We ran r²SCAN+rVV10//rev-vdW-DF2 on the reaction Ni(CH$_{3}$NC(CH$_{3}$)NCH$_{2}$)* → Ni* + CH$_{3}$NC(CH$_{3}$)NCH$_{2}$* on Ni/Si-terminated NiSi(111) (remark: this method puts whole depositions too far uphill) and found that its reaction energy at infinite separation of the adsorbed species is 0.24 eV.
We ran r²SCAN+rVV10//rev-vdW-DF2 on the reaction acac* → CH3C(CH)O* + CH3CO* on Ir(211) (acac: acetylacetonate) (remark: not checked against measurements) and found that its reaction energy at infinite separation of the adsorbed species is -0.60 eV.
We ran optB88-vdW//rev-vdW-DF2 on surface decomposition of SiBr$_{3}$Cl* to SiBr$_{3}$* + Cl* on the Si termination of Mo$_{3}$Si(110) (remark: not checked against measurements) and found that its reaction energy at infinite separation of the adsorbed species is -1.36 eV.
We ran optB88-vdW//r²SCAN+rVV10 on the reaction O-H* + Ru(EtCp)2 → O-Ru(EtCp)* + EtCpH (Ru(EtCp)2 = bis(ethylcyclopentadienyl)ruthenium) at a full inhibitor layer of ethanol (bound by EtOH + OH* → C2H5O* + H2O; 5.4 per nm²), less one molecule per cell, on amorphous Al$_{2}$O$_{3}$ film surface with an areal OH density of 7.2/nm² (1.11 nm² supercell) (remark: not checked against measurements; one patch of a glass that a learned potential made; the slab has a lower form) and found that its reaction energy before product desorption, relative to the separated reactants is 1.24 eV and its reaction energy to the fully separated products, referenced to the separated reactants is 1.83 eV.
When the elementary step Al(C$_{2}$H$_{5}$)$_{3}$* + Ti(CH$_{3}$)Cl$_{3}$* → Al(C$_{2}$H$_{5}$)$_{3}$Cl* + Ti(CH$_{3}$)Cl$_{2}$* on the Al-terminated (110) surface of γ-TiAl is calculated with optB88-vdW//rev-vdW-DF2 (remark: this method puts whole depositions too far uphill), the reaction energy at infinite separation of the adsorbed species is 0.35 eV.
When *CH$_{2}$C → *CHC + *H over Pt(111) is calculated with optB88-vdW//rev-vdW-DF2 (remark: not checked against measurements), the reaction energy at infinite separation of the adsorbed species is 1.00 eV.
We ran RPBE//rev-vdW-DF2 on the reaction HBr* → Br* + H* on Mo(110) precovered with 6.2 Br per nm² (1.12 nm² cell) (remark: not checked against measurements) and found that its reaction energy at infinite separation of the adsorbed species is -2.07 eV.
When the reaction PH2(tBu) → C4H10P* + H* (by P-H scission, with the H going to the surface's O, opening one of the surface's Si-O bonds; PH2(tBu) = (tert-butyl)phosphine) on dried amorphous SiO2, with strained, exposed Si and 1.4 free OH per nm² (1.45 nm² cell) is calculated with rev-vdW-DF2//r²SCAN+rVV10 (remark: not checked against measurements; one patch of a glass that a learned potential made; the slab has a lower form), the reaction energy before product desorption, relative to the separated reactants is -1.27 eV.